Compound	Space group	Case	Method	Remark	Result
diamond (C)	-	B_C-V_C pair, charge -1, spin 1, about C3v symmetry, nucleus: C with 4 C at 1.54 to 1.55 Å, 2.45 Å from the atom with the most spin, mean of 6 alike	HSE06	-	isotropic HFCC for ¹³C 14.2 MHz; ¹³C anisotropic hyperfine parameter b (A∥ = a + 2b) 2.02 MHz; Voronoi spin population of the atom 0.030 electrons; s-orbital spin population in the atom's PAW sphere 0.004 electrons; spin-up minus spin-down p occupation in the atom's PAW sphere 0.019 electrons
4H-SiC	-	As_Si-Hᵢ pair, 4H polytype, charge +1, spin 1/2, on the quasi-cubic site of Si, about Cs symmetry, nucleus: C with 3 Si at 1.89 to 1.91 Å and 1 As at 1.92 Å, 1.92 Å from the atom with the most spin, mean of 2 alike	PBEsol on HSE06 geometries	this charge is never the stable one	isotropic HFCC for ¹³C 14.7 MHz; ¹³C anisotropic hyperfine parameter b (A∥ = a + 2b) 5.98 MHz; Voronoi spin population of the atom 0.060 electrons
Si-I	-	C_Si-Cᵢ pair, charge -1, spin 1/2, about C2v symmetry, nucleus: C with 1 C at 1.44 Å and 2 Si at 1.85 Å, part of the defect, 1.44 Å from the atom with the most spin	DD-PBE0 on HSE06 geometries	-	isotropic HFCC for ¹³C -17.0 MHz; ¹³C anisotropic hyperfine parameter b (A∥ = a + 2b) 2.09 MHz; Voronoi spin population of the atom 0.029 electrons
HfO2	Pca21	C on O's site, charge +1, spin 1/2, on the O site with 4 Hf at a mean 2.18 Å, about C1 symmetry, nucleus: C with 1 O at 1.44 Å and 4 Hf at 2.22 to 2.51 Å, part of the defect and with the most spin	r2SCAN on HSE06 geometries	the electron may be partly the host's own; in a test radical the isotropic part was over 25% off the all-electron value	isotropic HFCC for ¹³C 115 MHz; ¹³C anisotropic hyperfine parameter b (A∥ = a + 2b) 65.2 MHz
α-quartz SiO₂	-	C_Si-V_Si pair, charge -3, spin 1/2, about C1 symmetry, nucleus: C with 3 O at 1.20 to 1.35 Å, part of the defect, 6.07 Å from the atom with the most spin	HSE06	HSE06, which gave the structure, may spread the hole too far	isotropic HFCC for ¹³C 0.00 MHz; ¹³C anisotropic hyperfine parameter b (A∥ = a + 2b) 0.06 MHz; Voronoi spin population of the atom 0.000 electrons
MgO	Fm-3m	C on O's site, charge 0, spin 1, about D3d symmetry, nucleus: C with 6 Mg at 2.18 Å, part of the defect and with the most spin	DD-PBE0 on HSE06 geometries	-	isotropic HFCC for ¹³C 9.48 MHz; ¹³C anisotropic hyperfine parameter b (A∥ = a + 2b) -33.9 MHz; Voronoi spin population of the atom 1.462 electrons
zinc-blende GaAs	-	Cᵢ, charge +1, spin 1/2, about C2v symmetry, nucleus: C with 1 Ga at 1.90 Å and 2 As at 1.92 Å, part of the defect and with the most spin	DD-PBE0 on HSE06 geometries	-	isotropic HFCC for ¹³C 81.1 MHz; ¹³C anisotropic hyperfine parameter b (A∥ = a + 2b) 56.8 MHz; Voronoi spin population of the atom 0.632 electrons
alpha-Al2O3	R-3c	C on O's site next to interstitial H, charge 0, spin 1/2, about C1 symmetry, nucleus: C with 1 H at 1.09 Å and 4 Al at 1.96 to 2.08 Å, part of the defect and with the most spin	PBEsol on HSE06 geometries	-	isotropic HFCC for ¹³C 44.1 MHz; ¹³C anisotropic hyperfine parameter b (A∥ = a + 2b) 62.6 MHz; Voronoi spin population of the atom 0.611 electrons